{"compound": "orthorhombic MgZn3Te4", "space_group": "Amm2", "system": "+1.5% biaxial strain parallel to (001)", "method": "r²SCAN", "volume [Å³/atom]": 30}